Calculated properties

We ran DD-RSH-CAM on In on Sn's site in Zn2SnO4 [P4122] and found that its nearest-neighbour distance d$_{NN}$ of In (neighbour: O), charge +1 is 2.07 Å, its magnitude of the In displacement from its lattice site for defect charge +1 is 0.27 Å, its nearest-neighbour distance d$_{NN}$ of In (neighbour: O), charge 0 is 2.08 Å, its magnitude of the In displacement from its lattice site for defect charge 0 is 0.06 Å, its nearest-neighbour distance d$_{NN}$ of In (neighbour: O), charge -1 is 2.09 Å and its magnitude of the In displacement from its lattice site for defect charge -1 is 0.03 Å.